With MACE-MPA-0 (machine-learned potential), we obtain for orthorhombic ordered TiSi0.5Ge0.5 [Pmc21] (m/n superlattice, m = 1, n = 1) an E_f of -0.7 eV per atom.